crystal & space group & case & theory & remark & result \\
\hline
amorphous In-Ga-Zn oxide (In:Ga:Zn = 10:1:1) & - & In atom (bonded to 5 O; to 6 O without the defect; 3.21 Å from the defect) at interstitial H (charge -1; as H on metal; nearest metals In at 1.8 Å, In at 2.8 Å, Zn at 2.9 Å, Ga at 3.2 Å and In at 3.2 Å) & HSE06 on r²SCAN geometries & such values missed their lab check, which had only other elements; a learned potential made the glass; usually not the lowest form at this charge; includes a lasting rearrangement of the glass & nuclear quadrupole interaction constant C_Q(¹¹⁵In) 243 MHz \\
MoOCl₄(a) → MoCl₄(a) + O(a) on Si-terminated Mo₃Si(110) predosed to a coverage of 17.7 Mo atoms/nm² & - & surface cell area 1.35 nm² & harmonic transition-state theory on optB88-vdW//rev-vdW-DF2 & the same calculation in rev-vdW-DF2 missed its lab check on clean surfaces' barriers; the saddle has no imaginary mode on a rigid slab; may be too fast, as any rise to the separated fragments isn't counted; a reactant or product has no intact minimum & reactive sticking coefficient at 300 °C (log10) 0.0 \\
molybdenum & #229 & random distribution of Zn on the Mo sublattice, 3.0 defects per 100 lattice sites & DFT-PBEsol & - & mass per unit volume 10.4 g/cm3; (V − V_perfect)/V_perfect at equal number of lattice sites (uncertainty ≥ 0.5 pp) -0.3 % \\
the gas-phase silylation IrCl3 + SiHCl3 → Ir(SiCl3)Cl2 + HCl & - & - & PBE0-D3(BJ)//ωB97X-D3(BJ) & not checked against measurements; strong spin-orbit coupling is left out & enthalpy barrier at 298 K with respect to the free reactants on the triplet potential energy surface -59.7 kJ mol⁻¹ \\